r²SCAN+rVV10 predicts that Sr2Ga7Ge [#115] has a net moment of 0.00 μB per atom.